First-principles data

- Li4Ba4BiSb3 [I4mm]: DFT (PBEsol) energy of mixing from LiBaBi and LiBaSb in the P4/nmm structure 1.014 meV/atom